{"compound": "monoclinic In6PAs5", "space_group": "Cm, No. 8", "system": "neutral vacancy on the In sublattice (V(In)) (site 3 of 6), 36-atom cell, from the pure elements", "method": "r2SCAN", "E_f [eV]": 3.91}
{"compound": "rhombohedral KH3F4", "space_group": "R-3c, No. 167", "system": "neutral vacancy on the F sublattice (V(F)) (next to 1 H), 32-atom cell, from the pure elements", "method": "PW91", "remark": "doubtful: it includes the strain energy of another functional's geometry", "E_f [eV]": 6.00}
{"compound": "trigonal WN", "space_group": "P-3m1, No. 164", "system": "neutral vacancy on the N sublattice (V(N)), 36-atom cell, W-rich", "method": "PET-MAD-S 1.6 (machine-learned potential)", "E_f [eV]": 0.93}
{"compound": "rhombohedral ScAlO3", "space_group": "R3c, No. 161", "system": "neutral vacancy on the Al sublattice (V(Al)), 40-atom cell, from the pure elements", "method": "PBEsol", "E_f [eV]": 12.35}
{"compound": "trigonal In2AlP3", "space_group": "P-3m1, No. 164", "system": "neutral In-on-P antisite (In(P)) (next to 6 In), 24-atom cell, from the pure elements", "method": "PBEsol", "E_f [eV]": 0.60}
{"compound": "trigonal Ga2AsSb", "space_group": "P3m1, No. 156", "system": "neutral Sb-on-Ga antisite (Sb(Ga)) (next to 1 As and 3 Sb), 36-atom cell, from the pure elements", "method": "r2SCAN", "E_f [eV]": 2.19}
{"compound": "tetragonal ZrCuSiAs", "space_group": "P4/nmm, No. 129", "system": "neutral vacancy on the As sublattice (V(As)), 32-atom cell, from the pure elements", "method": "optB86b-vdW", "remark": "doubtful: it includes the strain energy of another functional's geometry", "E_f [eV]": 2.40}
{"compound": "rhombohedral LaAlO3", "space_group": "R-3c, No. 167", "system": "neutral La-on-Al antisite (La(Al)), 40-atom cell, from the pure elements", "method": "LDA", "remark": "doubtful: it includes the strain energy of another functional's geometry", "E_f [eV]": 5.45}
{"compound": "cubic CuS2", "space_group": "Pa-3, No. 205", "system": "neutral vacancy on the S sublattice (V(S)), 24-atom cell, S-rich", "method": "PBE", "E_f [eV]": 0.91}
{"compound": "rhombohedral Pb2SeTe", "space_group": "R-3m, No. 166", "system": "neutral Te-on-Se antisite (Te(Se)), 28-atom cell, from the pure elements", "method": "PBEsol", "remark": "doubtful", "E_f [eV]": 0.43}
{"compound": "rhombohedral Na5Cl4Br", "space_group": "R-3m, No. 166", "system": "neutral vacancy on the Cl sublattice (V(Cl)) (site 1 of 2), 30-atom cell, from the pure elements", "method": "optB88-vdW", "remark": "doubtful: it includes the strain energy of another functional's geometry", "E_f [eV]": 4.96}
{"compound": "sphalerite-type CdTe", "system": "neutral vacancy on the Te sublattice (V(Te)), 32-atom cell, Cd-rich", "method": "PW91", "remark": "doubtful: it includes the strain energy of another functional's geometry", "E_f [eV]": 0.81}